Calculated properties

one Cs atom on suspended single-layer 1H-TaS2 with one O substituting for S on the upper side
functional: r²SCAN+rVV10 on rev-vdW-DF2 geometries
remark: this method missed its lab check; noisy, as this method makes the sheet falsely magnetic
depth of the deepest binding site below the free-atom energy (positive if bound): 4.17 eV
ETS − E_free atom for penetration through the sheet: 5.09 eV
ΔE at the most stable site, relative to an adatom on the defect-free sheet: -0.46 eV
energy at the top of the pass-through path measured from the adatom state on the pristine monolayer: 8.80 eV

Cu [Fm-3m], Co-O pair (Co on Cu's site and interstitial O), 108-site supercell, 3.14 Å apart, sharing 3 host neighbours, O beside 6 Cu
functional: RPBE on rescaled r²SCAN geometries
remark: not checked against measurements
Eb (positive if bound): -0.076 eV

one vanadium atom on free-standing monolayer 1H-MoSe2 with a vacancy of one molybdenum and all its six selenium neighbours
functional: RPBE on r²SCAN+rVV10 geometries
remark: the same calculation in r2SCAN+rVV10 missed its lab check; includes a lasting relaxation of the sheet; the empty opening is metastable
depth of the deepest binding site below the free-atom energy (positive if bound): 6.36 eV
ΔE at the most stable site, relative to an adatom on the defect-free sheet: -4.81 eV

one calcium atom on an unsupported 1H-MoSe2 monolayer with two neighbouring columns of selenium removed
functional: HSE06+rVV10 on r²SCAN+rVV10 geometries
remark: the same calculation in r2SCAN+rVV10 missed its lab check
depth of the deepest binding site below the free-atom energy (positive if bound): 4.53 eV
ETS − E_free atom for penetration through the sheet: -3.55 eV
ΔE at the most stable site, relative to an adatom on the defect-free sheet: -3.31 eV
energy at the top of the pass-through path measured from the adatom state on the pristine monolayer: -2.33 eV

Cd single atom on defective free-standing 1H-MoSe2 monolayer with a four-atom vacancy (1 Mo + 3 neighbouring Se) cut from the upper side
functional: rev-vdW-DF2 on r²SCAN+rVV10 geometries
remark: the same calculation in r2SCAN+rVV10 missed its lab check
depth of the deepest binding site below the free-atom energy (positive if bound): 0.88 eV
ETS − E_free atom for penetration through the sheet: -0.51 eV
ΔE at the most stable site, relative to an adatom on the defect-free sheet: -0.71 eV
energy at the top of the pass-through path measured from the adatom state on the pristine monolayer: -0.34 eV

ruthenium (Ru) [P63/mmc], interstitial-interstitial B–N complex, pair at 2.49 Å in a cell of 96 lattice sites, bridged by 3 host atoms, 6 Ru in the first shell of B, 6 in that of N
functional: PBEsol on rescaled r²SCAN geometries
remark: not checked against measurements; may not be converged with the cell's size
Eb (positive if bound): -0.299 eV

molybdenum (Mo) [Im-3m], defect pair of silicon and off-center fluorine, each replacing one molybdenum atom,, 108-site cell, d_pair = 2.65 Å, site-to-site distance 2.73 Å, no host neighbors in common, CN(F–Mo) = 4
functional: RPBE on rescaled r²SCAN geometries
remark: the same calculation in r2SCAN missed its lab check on indium's pairs in Cu and Ag; may include binding to the vacancy beside F
Eb (positive if bound): 0.310 eV

NiAl [Pm-3m], Ti-O pair (Ti on Al's site and O off-centre on a vacant Ni site), CsCl type structure, 108-site supercell, 1.97 Å apart, on lattice sites 2.48 Å apart, sharing 3 host neighbours, O beside 3 Al and 1 Ni
functional: RPBE on rescaled r²SCAN geometries
remark: not checked against measurements; may include binding to the vacancy beside O
Eb (positive if bound): 0.492 eV